First-principles data

* trigonal Al3NP2 (P3m1): TPSS (remark: doubtful: the gap is so narrow that the bands may be inverted) electron band mass 0.18 m_0
* tetragonal InGa3Al2N6 (P-4m2): DFT-PBE electron band mass 0.19 m_0
* cubic RbPbI3: DFT (r2SCAN) electron band mass 0.18 m_0
* α-quartz SiO2 (P3221): DFT (r2SCAN) electron band mass 0.50 m_0; vs expt.: SiO2 (amorphous): electron mass = 0.5 m_e (film, tunnelling effective mass, thermally grown thin oxide, Fowler-Nordheim tunnelling)